DFT results

When hydroxylated monoclinic HfO2(-111) with 2.3 terminal OH, 2.3 bridging OH and 2.3 H2O per nm², with C2H6 adsorbed (molecular adsorption, coverage 0.76 nm⁻²) is calculated with rev-vdW-DF2//r2SCAN+rVV10 (remark: not checked against measurements), the adsorption energy (negative if bound) is -0.28 eV.
We ran RPBE//rev-vdW-DF2 on MoO2Br2 on the (111) surface of molybdenum (remark: the same calculation in rev-vdW-DF2 missed its lab check) and found that its adsorption energy (negative if bound) is -4.53 eV and its formation energy (against Mo(s), HBr(g), H2O(g) and H2(g)) is -5.40 eV.
When atomic Cl adsorbed on α-cristobalite SiO2(101) with 4.9 Si-H per nm² (adsorbate loading of 0.61 per nm²) is calculated with ωB97M-V//r2SCAN+rVV10 (remark: not checked against measurements; at best metastable, as a reacted form is lower in r2SCAN+rVV10), the adsorption energy (negative if bound) is -0.20 eV and the adsorption energy (against half a free Cl2 molecule) is 1.05 eV.
We ran r2SCAN+rVV10 on BCl3 adsorbed on bare NiSi(010), in the setting Pnma, whose b is the shortest axis (coverage 0.89 per nm², intact) (remark: not checked against measurements; the thin slab distorts; the surface is metastable, as it has a lower form; at best metastable, as a reacted form is lower in r2SCAN+rVV10) and found that its adsorption energy (negative if bound) is -1.64 eV.
When RuCpEt(CO)2 adsorbed on hydroxylated anatase TiO2(001), with 4.7 terminal OH per nm² (coverage 0.78 per nm², intact) is calculated with HSE06-D3//r2SCAN+rVV10 (remark: not checked against measurements; the real surface's reconstruction is left out), the adsorption energy (negative if bound) is -0.98 eV.
When CH3CN on the (0001) surface of cobalt is calculated with RPBE//rev-vdW-DF2 (remark: the same calculation in rev-vdW-DF2 missed its lab check), the adsorption energy (negative if bound) is -0.71 eV and the formation energy (against CH4(g), NH3(g) and H2(g)) is 2.78 eV.
We ran r2SCAN+rVV10 on RuCp2 adsorbed on bare Si(100), with buckled dimers (p(2×2)) (molecular adsorption, coverage 0.85 nm⁻²) (remark: this method missed its lab check; partly dissociated, with a bond stretched by over 18%) and found that its adsorption energy (negative if bound) is -2.21 eV.
We ran RPBE//rev-vdW-DF2 on O-precovered Rh(111) (11.9 O per nm²) with adsorbed O2 (in-plane cell area 1.01 nm²) (remark: the same calculation in rev-vdW-DF2 missed its lab check on clean surfaces) and found that its adsorption energy (negative if bound) is 0.55 eV.
We ran RPA+rSE@PBEsol//r2SCAN+rVV10 on adsorbed TiCl4 on a fluorinated α-Al2O3 (0001) surface carrying 15.3 bridging F atoms per nm² (molecular adsorption, coverage 0.73 nm⁻²) (remark: not checked against measurements) and found that its adsorption energy (negative if bound) is -0.30 eV.
When C2H2 on the Al-terminated (001) surface of θ-phase CuAl2 is calculated with r2SCAN+rVV10//rev-vdW-DF2 (remark: the same calculation in rev-vdW-DF2 missed its lab check), the adsorption energy (negative if bound) is -2.47 eV and the formation energy (against CH4(g) and H2(g)) is 2.44 eV.
We ran rev-vdW-DF2//r2SCAN+rVV10 on AlCl3 adsorbed on bare GaN(10-10) (coverage 1.01 per nm², intact) (remark: not checked against measurements; counts from the monomer, though the vapour can be largely dimers; at best metastable, as a reacted form is lower in r2SCAN+rVV10) and found that its adsorption energy (negative if bound) is -3.12 eV.
When TiI4 adsorbate on NH2/NH-terminated β-Si3N4(0001) (6.0 NH2 nm⁻², 6.0 NH nm⁻²) (molecular adsorption, coverage 0.67 nm⁻²) is calculated with RPBE-D3//r2SCAN+rVV10 (remark: not checked against measurements; a bond of the surface opens), the adsorption energy (negative if bound) is -0.77 eV.
We ran rev-vdW-DF2 on MoBr4 adsorbed on Si-terminated tetragonal MoSi2(112) (remark: this method missed its lab check) and found that its adsorption energy (negative if bound) is -2.99 eV and its formation energy (against Mo(s), HBr(g) and H2(g)) is -3.81 eV.
We ran RPBE//rev-vdW-DF2 on SiCl2 on Si-terminated C54 TiSi2(111) with 8.8 preadsorbed Si atoms per nm² (in-plane cell area 1.36 nm²) (remark: the same calculation in rev-vdW-DF2 missed its lab check on clean surfaces) and found that its adsorption energy (negative if bound) is -1.14 eV and its change in adsorption energy from the clean surface (positive if weaker) is 0.12 eV.
We ran RPBE//rev-vdW-DF2 on H2 on Ru(0001) precovered with 1.9 ethylbenzene molecules per nm² (1.59 nm² cell, PhEt: ethylbenzene) (remark: the same calculation in rev-vdW-DF2 missed its lab check on clean surfaces; an adsorbed state may be short-lived) and found that its adsorption energy (negative if bound) is -0.07 eV.
We ran rev-vdW-DF2 on N2H4 adsorbate on the clean (111) surface of iridium (molecular adsorption, coverage 0.98 nm⁻²) (remark: the same calculation in r2SCAN+rVV10 missed its lab check) and found that its adsorption energy (negative if bound) is -1.64 eV.
When NH3 on hydroxylated wurtzite-phase ZnO(0001) carrying 5.6 μ-OH groups per nm² (molecular adsorption, coverage 0.92 nm⁻²) is calculated with HSE06-D3//r2SCAN+rVV10 (remark: not checked against measurements; the slab has an unscreened polarization field; a bond of the surface opens), the adsorption energy (negative if bound) is -1.22 eV.
When CHF3 on 2×1-reconstructed Si0.5Ge0.5(100) with both atoms of each dimer capped by one H (molecular adsorption, coverage 0.82 nm⁻²) is calculated with RPBE-D3//r2SCAN+rVV10 (remark: not checked against measurements; one random arrangement of the alloy), the adsorption energy (negative if bound) is -0.13 eV.
When Ta(CH3O)5 on Al-terminated Al3Ta(110) with 17.2 preadsorbed Al atoms per nm² (in-plane cell area 1.86 nm²) is calculated with r2SCAN+rVV10//rev-vdW-DF2 (remark: the same calculation in rev-vdW-DF2 missed its lab check on clean surfaces), the adsorption energy (negative if bound) is -2.44 eV.
We ran RPBE//rev-vdW-DF2 on C2H2 adsorbed on Si-terminated IrSi(011) (axes b < a < c) (remark: the same calculation in rev-vdW-DF2 missed its lab check) and found that its adsorption energy (negative if bound) is -1.58 eV and its formation energy (against CH4(g) and H2(g)) is 2.96 eV.
We ran RPA+rSE@PBEsol//r2SCAN+rVV10 on H2O adsorbed on diamond(100)-(2×1) with one H on each dimer atom (molecular adsorption, coverage 0.99 nm⁻²) (remark: not checked against measurements) and found that its adsorption energy (negative if bound) is -0.13 eV.
When SiHCl3 on clean Ge(100)-p(2×2) with buckled dimers (molecular adsorption, coverage 0.78 nm⁻²) is calculated with RPBE-D3//r2SCAN+rVV10 (remark: the same calculation in r2SCAN+rVV10 missed its lab check; at best metastable, as a reacted form is lower in r2SCAN+rVV10), the adsorption energy (negative if bound) is -0.34 eV.
We ran r2SCAN+rVV10//rev-vdW-DF2 on CH3I adsorbed on Ni(111) (remark: the same calculation in rev-vdW-DF2 missed its lab check) and found that its adsorption energy (negative if bound) is -1.04 eV and its formation energy (against CH4(g), HI(g) and H2(g)) is -0.31 eV.
We ran optB88-vdW//rev-vdW-DF2 on O3 on the (111) surface of copper (remark: the same calculation in rev-vdW-DF2 missed its lab check; some starts fell apart, so it may be short-lived) and found that its adsorption energy (negative if bound) is -2.55 eV and its formation energy (against H2O(g) and H2(g)) is 5.97 eV.
When CpH adsorbed on Si-terminated NbSi2(10-12) is calculated with optB88-vdW//rev-vdW-DF2 (remark: the same calculation in rev-vdW-DF2 missed its lab check), the adsorption energy (negative if bound) is -1.34 eV and the formation energy (against CH4(g) and H2(g)) is 4.63 eV.
We ran ωB97M-V//r2SCAN+rVV10 on EtOH adsorbed on fluorinated bixbyite Y2O3(111), with 3.1 bridging F per nm² (molecular adsorption, coverage 0.52 nm⁻²) (remark: not checked against measurements) and found that its adsorption energy (negative if bound) is -1.26 eV.
When SiH2Cl2 adsorbed on W(110)-(2×1)-O with 0.5 ML O in threefold hollows (molecular adsorption, coverage 0.88 nm⁻²) is calculated with r2SCAN+rVV10 (remark: not checked against measurements; at best metastable, as a reacted form is lower in r2SCAN+rVV10), the adsorption energy (negative if bound) is -0.52 eV.
When AlHMe2 adsorbed on bare TiN(100) (molecular adsorption, coverage 0.86 nm⁻²) is calculated with rev-vdW-DF2 (remark: the same calculation in r2SCAN+rVV10 missed its lab check; counts from the monomer, though the vapour can be largely dimers), the adsorption energy (negative if bound) is -2.23 eV.
We ran r2SCAN+rVV10//rev-vdW-DF2 on O2 adsorption on Ru/Si-terminated CsCl-type RuSi(110) (remark: the same calculation in rev-vdW-DF2 missed its lab check) and found that its adsorption energy (negative if bound) is -1.55 eV and its formation energy (against H2O(g) and H2(g)) is 3.42 eV.
We ran RPBE-D3//r2SCAN+rVV10 on HNMe2 adsorbed on hydroxylated hexagonal La2O3(0001), with 10.0 OH per nm² (molecular adsorption, coverage 0.83 nm⁻²) (remark: not checked against measurements; one of several forms of this termination; the surface is metastable, as it has a lower form; a bond of the surface opens) and found that its adsorption energy (negative if bound) is -0.69 eV.
When NbCl5 on an isolated monolayer of MoS2 (molecular adsorption, coverage 0.72 nm⁻²) is calculated with ωB97M-V//r2SCAN+rVV10 (remark: not checked against measurements), the adsorption energy (negative if bound) is -0.59 eV.
When HfCl4 adsorbate on the clean (111) surface of aluminum (molecular adsorption, coverage 0.91 nm⁻²) is calculated with RPA@PBEsol//r2SCAN+rVV10 (remark: not checked against measurements), the adsorption energy (negative if bound) is -0.70 eV.